{"formula": "amorphous InGaZnO4 (cooled at 3 K/ps)", "case": "O atom (bonded to 1 Ga and 2 Zn at 1.79 to 1.95 Å), defect-free, quenched sample 5", "xc": "r2SCAN with semicore states", "remark": "such values missed their lab check; a learned potential made the glass", "C_Q(¹⁷O) [MHz]": 4.78}
{"formula": "antipolar orthorhombic (Pbca) Hf0.5Zr0.5O2", "case": "clamped to the polar phase's (001) plane at +2% biaxial strain, in its own lowest orientation, one quasi-random Hf16Zr16O64 cell", "xc": "HSE06 on r2SCAN+rVV10 geometries", "remark": "not checked against measurements", "shift of the highest occupied level from its position in the polar Pca2_1 film, using anion alignment [eV]": -0.13, "CBM relative to the polar Pca21 film's CBM, anion-aligned [eV]": -0.26}
{"formula": "gas-phase dissociative electron attachment e⁻ + ZnCl2(NHMe2) → ZnCl(NHMe2) + Cl⁻", "xc": "ωB97M-V//ωB97X-D3(BJ)", "remark": "not checked against measurements", "minimum energy thermochemically required for the reaction at 0 K [eV]": 1.11}
{"formula": "electron-impact ion-pair formation from gas-phase WF5(NCO) yielding WF5⁺ and NCO⁻", "xc": "PBE0-D3(BJ)//ωB97X-D3(BJ)", "remark": "not checked against measurements", "minimum energy thermochemically required for the reaction at 0 K [eV]": 9.38}
{"formula": "CH3C(CH)CH2* → CH3C(CH)CH* + H* on the Si-terminated (10-11) surface of hexagonal MoSi2", "xc": "harmonic transition-state theory on rev-vdW-DF2", "remark": "this method missed its lab check on barriers", "decadic logarithm of the forward rate coefficient in s⁻¹ at 200 °C": 7.6, "decadic logarithm of the forward rate coefficient in s⁻¹ at 300 °C": 8.5, "decadic logarithm of the forward rate coefficient in s⁻¹ at 400 °C": 9.2, "log10 of the site-normalized backward rate constant in s⁻¹ at unit coverages, 300 °C": 3.8}
{"formula": "α-GeTe", "sg": "R3m", "case": "Nb_Ge", "xc": "HSE06", "nearest-neighbour distance dNN of Nb (neighbour: Te), charge +1 [Å]": 2.86, "displacement of Nb from the lattice site in charge state +1 [Å]": 0.32, "nearest-neighbour distance dNN of Nb (neighbour: Te), charge 0 [Å]": 2.87, "displacement of Nb from the lattice site in charge state 0 [Å]": 0.23}
{"formula": "(EtCp)Rh(CO)2/purge/H2O/purge sequence for thermal ALD of Rh on Rh(111)", "case": "doses: 10 Pa for 2 s then 100 Pa for 10 s, with 5 s purges", "xc": "a mean-field microkinetic model on rev-vdW-DF2 (worse than guessing on published processes)", "remark": "this model missed its lab check; the model has no sink for the precursor's carbon, so any that stays limits growth; self-limited growth, with solid C favoured; not yet steady", "net Rh loading per cycle at T = 300 °C [atoms/nm²]": 0.25}
{"formula": "bilayer of MoSSe (S-Mo-Se from the bottom) on MoSSe (Se-Mo-S from the bottom) sliding from AbA BcB to AbA CaC stacking", "case": "site order: bottom to top, uppercase = anion", "xc": "r2SCAN+rVV10", "remark": "not checked against measurements", "energy per unit length of a shear soliton (FK model) [eV/nm]": 0.924, "energy per unit length of a tensile strain soliton (FK model) [eV/nm]": 1.496, "tensile domain-wall width w from the Frenkel-Kontorova (FK) model [nm]": 6.42}
{"formula": "In-Zn-O in the amorphous phase (In:Zn at. ratio 1:3)", "case": "O atom (bonded to 2 In and 1 Zn; 3.19 Å from the defect) at interstitial H (charge +1; as a hydroxyl; nearest metals Zn at 2.4 Å, Zn at 2.5 Å, Zn at 2.6 Å, In at 2.7 Å and Zn at 2.8 Å)", "xc": "r2SCAN", "remark": "such values missed their lab check; a learned potential made the glass; includes a lasting rearrangement of the glass; the sign means little, as η is near 1", "C_Q(¹⁷O) [MHz]": 3.89, "asymmetry parameter of the nuclear quadrupole interaction": 0.96}
{"formula": "interstitial O in a stack of monoclinic HfO2(010) between Mo(110) electrodes with 5.6 more O per nm²", "case": "1.3 Å from the electrode's outer plane at interface 1, 9.4×10¹³ per cm²", "xc": "r2SCAN", "remark": "one site in one model", "defect-to-electrode electron transfer (Bader charge analysis)": -0.95, "length of the shortest bond formed by the O atom, with Hf [Å]": 1.97, "net atomic charge of O from Bader analysis [e]": -1.22}
{"formula": "amorphous multicomponent oxide with In, Ga and Zn cations in a mole ratio of 5:1:6", "case": "O atom (bonded to 1 In and 3 Zn; 2.27 Å from the defect) at interstitial H (charge -1; as a hydroxyl; nearest metals Zn at 2.4 Å, Zn at 2.5 Å, In at 2.5 Å, Zn at 2.5 Å and In at 2.9 Å)", "xc": "r2SCAN", "remark": "such values missed their lab check; a learned potential made the glass; metals trap two of the electrons, and in HSE06 such forms are almost never as stable as charge +1; includes a lasting rearrangement of the glass", "C_Q(¹⁷O) [MHz]": -1.70, "asymmetry parameter of the nuclear quadrupole interaction": 0.67}
{"formula": "amorphous multicomponent oxide with In, Ga and Zn cations in a mole ratio of 1:4:1", "case": "O atom (bonded to 3 Ga; to 3 Ga and 1 Zn without the defect; 3.98 Å from the defect) at an O vacancy holding one H (charge -1; as H on metal; the missing O was bonded to 3 Ga; nearest metals Ga at 1.8 Å, Ga at 2.0 Å, Ga at 2.3 Å, In at 2.8 Å and Ga at 2.9 Å)", "xc": "r2SCAN", "remark": "such values missed their lab check; a learned potential made the glass; metals trap two of the electrons, and in HSE06 such forms are almost never as stable as charge +1; includes a lasting rearrangement of the glass", "C_Q(¹⁷O) [MHz]": 3.23, "asymmetry parameter of the nuclear quadrupole interaction": 0.12}
{"formula": "wurtzite AlN with Ca on 8.33% of the cation sites and Ti on 8.33% of the cation sites", "case": "stress-free, one quasi-random Al40Ca4Ti4N48 cell", "xc": "r2SCAN", "remark": "the same calculation in r2SCAN+rVV10 missed its lab check", "kt² [%]": 8.1}
{"formula": "aqueous [SbF3(OH)]⁻ ion", "case": "seesaw-shaped, spin multiplicity 1", "xc": "B3LYP-D4/C-PCM with no outer waters", "smallest bond length between Sb and F [Å]": 2.011, "length of the longest antimony–fluorine bond [Å]": 2.126, "Sb–O(hydroxide) bond distance [Å]": 2.015}
{"formula": "amorphous multicomponent oxide with In, Ga and Zn cations in a mole ratio of 1:3:2", "case": "O atom (neighbours Ga at 1.92 Å (which has 4 O), Zn at 2.00 Å (4 O), In at 2.17 Å (4 O), Zn at 2.19 Å (4 O); 3.05 Å from the defect) at an O vacancy (charge +1; the missing O was bonded to 2 In and 1 Ga; nearest metals In at 1.6 Å, In at 2.3 Å, Ga at 2.8 Å, Zn at 3.3 Å and Ga at 3.4 Å)", "xc": "r2SCAN", "remark": "not checked against measurements; a learned potential made the glass; this form is never the stable one in HSE06", "one-third of the trace of the ¹⁷O hyperfine tensor [MHz]": -36.6, "principal ¹⁷O hyperfine coupling constant of smallest magnitude [MHz]": -30.0, "principal value of A(¹⁷O) with the second-largest magnitude [MHz]": -30.2, "¹⁷O hyperfine principal value (largest in magnitude) [MHz]": -49.6}
{"formula": "gaseous MnF", "case": "name: manganese monofluoride", "xc": "binary-encounter-Bethe (BEB) theory on Hartree-Fock orbitals with an ωB97M-V threshold", "remark": "not checked against measurements; Hartree-Fock's electronic state may differ from DFT's", "peak electron-impact TICS [Å²]": 4.42, "electron energy at the ionization cross section maximum [eV]": 92}
{"formula": "the gas-phase reaction Fe(CO)4 → Fe(CO)3 + CO", "xc": "a collision-limit estimate on CCSD(T)//PBE0-D3(BJ)", "remark": "not checked against measurements; a ground state's spin is unsure; a large T1 diagnostic", "log10 of the upper limit to the high-pressure-limit rate constant (s⁻¹) at 200 °C": 0.8, "log10 of the upper limit to the high-pressure-limit rate constant (s⁻¹) at 300 °C": 3.8, "log10 of the upper limit to the high-pressure-limit rate constant (s⁻¹) at 400 °C": 5.9}
{"formula": "Cu adatom on Al-terminated θ-CuAl2(110)", "case": "most stable rearrangement of the surface atoms found with 1×1 periodicity", "xc": "RPBE", "remark": "not checked against measurements", "effective formation energy with chemical potentials set by the stoichiometric bulk crystal at 300 °C [eV]": 0.29}
{"formula": "adsorbed InCl3 on Si(111):H with every surface Si site bearing one H", "case": "undissociated, 0.87 molecules/nm²", "xc": "RPBE-D3//r2SCAN+rVV10", "remark": "not checked against measurements; counts from the monomer, though the vapour can be largely dimers", "binding energy to the surface (negative if bound) [eV]": -0.56}
{"formula": "wurtzite Ga0.75Sc0.25N with Y on 12.5% of the cation sites", "case": "stress-free, one quasi-random Ga30Sc12Y6N48 cell, uniform polarization reversal through the layered hexagonal structure", "xc": "r2SCAN+rVV10", "remark": "this method missed its lab check; real films switch at far lower fields", "homogeneous-switching coercive field from the path's steepest slope, forward [MV/cm]": 18.6, "Ec (intrinsic, max. path slope, backward) [MV/cm]": 18.6}
{"formula": "bulk crystalline LaF3", "sg": "P-3c1", "case": "etch reaction LaF3(s) + 2 H2(g) → LaH2F(g) + 2 HF(g)", "xc": "r2SCAN+rVV10", "overall reaction energy per atom removed [eV]": 9.64}
{"formula": "ZrN", "sg": "Fm-3m", "case": "Ag on Zr's site", "xc": "PBEsol on r2SCAN geometries", "remark": "not checked against measurements", "Ag impurity formation energy, referenced to bulk Ag and bulk Zr [eV]": 5.33}
{"formula": "reaction [MoO2(C6H5O2)(OH)(H2O)] + C6H6O2 ⇌ [MoO2(C6H5O2)2] + 2 H2O in aqueous solution", "case": "ligand, in any protonation state: catecholate", "xc": "PBE0-D3(BJ)/SMD//B3LYP-D4 with 12 explicit outer waters", "remark": "not checked against measurements, and ωB97M-V/SMD's mean absolute error on binding constants is 1.8 log units", "log Keq at 25 °C": 0.5}
{"formula": "adsorbate-free Ir(111)", "case": "surface Ir atom (bonded to 9 Ir, and to N of the adsorbate; 0.1 Å above the adsorbate-free surface's top heavy atom; one of 2 alike) beside the adsorbed product of the step SiMe3* → SiMe2* + Me* (earlier: SiMe3(NMe2) dissociates at its bond to NMe2), adsorbed at an areal density of 0.98/nm²", "xc": "PBEsol ΔSCF on r2SCAN+rVV10 geometries", "remark": "its lab check passed, but had no case like this; the product may have lower forms", "Ir 4f7/2 BE (vs. EF, one-point calibration to experiment) [eV]": 60.58, "binding energy offset of the iridium 4f7/2 photoemission peak from the substrate's own peak [eV]": -0.22}
{"formula": "one Ni atom on free-standing monolayer h-BN with a Stone-Wales defect", "xc": "rev-vdW-DF2 on r2SCAN+rVV10 geometries", "remark": "not checked against measurements; the atom heals the defect", "top-to-bottom penetration barrier (Eb) from the as-landed adsorbed state [eV]": 1.02, "permeation barrier through the sheet from the lower side, relative to the adsorption site where the atom lands [eV]": 1.40}
{"formula": "amorphous multicomponent oxide with In, Ga and Zn cations in a mole ratio of 1:1:4", "case": "O atom (neighbours Ga at 1.79 Å (which has 4 O), Zn at 1.93 Å (4 O), Zn at 1.94 Å (4 O); 3.59 Å from the defect) at an O vacancy (charge +2; the missing O was bonded to 1 In, 1 Ga and 2 Zn; nearest metals Ga at 2.0 Å, Zn at 2.1 Å, Zn at 2.6 Å, In at 2.7 Å and Zn at 3.2 Å)", "xc": "r2SCAN", "remark": "not checked against measurements; a learned potential made the glass; includes a lasting rearrangement of the glass; without the cell's charged background, about 0.2 eV higher per unit of positive charge; with the core hole its sign may differ", "initial-state oxygen 1s core-electron binding energy minus its mean value in the film without defects [eV]": -0.19, "O 1s binding energy shift without final-state effects, relative to the same atom in the absence of the defect [eV]": -1.16}
{"formula": "Ti(NH2)F* on N/Ti-terminated TiN(100)", "xc": "rev-vdW-DF2", "N–H bond length in the adsorbate [Å]": 1.02}
{"formula": "beta-Ga2O3", "case": "Te_O, charge 0, on the O site with 3 Ga at 1.84 to 1.94 Å, atom: O with 4 Ga at 1.90 to 2.13 Å, 2.9 Å from the defect", "xc": "r2SCAN", "ground-state Bader charge of O [e]": -1.31, "O Bader charge variation ΔQ with respect to the perfect lattice [e]": 0.00}
{"formula": "the aqueous cleavage of the Ge-Si bond of GeH2(SiH3)-SiH3 (a cluster model of SiGe) by two HF", "case": "3 further explicit waters, etchant at 1 mol/L, its parts already together, direct path with no adduct", "xc": "ωB97M-V/C-PCM//B3LYP-D4", "remark": "this method missed its lab check", "ΔG of the reactant complex vs. separated reactants (25 °C) [kJ/mol]": 42.2, "ΔG(TS) vs. isolated reactants at 25 °C (Ge–F formation, Ge–Si scission, 4 H transfers) [kJ/mol]": 196.6, "G_rel of the product complex (25 °C, reference: infinitely separated reactants) [kJ/mol]": 30.7}
{"formula": "amorphous multicomponent oxide with In, Ga and Zn cations in a mole ratio of 4:2:3", "case": "In atom (bonded to 4 O and 1 H; to 5 O without the defect; 2.02 Å from the defect) at interstitial H (charge -1; as H on metal; nearest metals In at 1.8 Å, In at 2.0 Å, Ga at 2.8 Å, Zn at 3.3 Å and Zn at 3.4 Å)", "xc": "HSE06 on r2SCAN geometries", "remark": "such values missed their lab check, which had only other elements; a learned potential made the glass; usually not the lowest form at this charge; includes a lasting rearrangement of the glass", "C_Q(¹¹⁵In) [MHz]": -127}
{"formula": "bare Mo(110)", "case": "reaction HfCl4 → HfCl3* + Cl* at a full inhibitor layer of pyridine (bound by pyridine → C5H4N* + ½ H2; 4.6 per nm²), 1.54 nm² cell", "xc": "r2SCAN+rVV10", "transition-state Hf–Cl distance (reacting atoms) [Å]": 3.55, "transition-state Cl–Mo distance (reacting atoms) [Å]": 2.51}
{"formula": "WSi2", "sg": "I4/mmm", "case": "free-standing 0.91 nm thick (110) film, 4 atomic layers, 300 K, current along [1-1-1]", "xc": "PBEsol + non-self-consistent spin-orbit coupling on rescaled r2SCAN geometries", "remark": "not checked against measurements", "G_ball/W (ΔEF = -0.2 eV) [G₀/nm]": 8.42, "G_ball/W (ΔEF = -0.1 eV) [G₀/nm]": 7.69, "G_ball/W (ΔEF = +0.1 eV) [G₀/nm]": 4.89, "G_ball/W (ΔEF = +0.2 eV) [G₀/nm]": 4.79}